Calculated properties

[LAK] Ba2OSe (space group P4/nmm, tetragonal) (remark: doubtful: it includes the strain energy of another functional's geometry): formation enthalpy = -2.52 eV atom⁻¹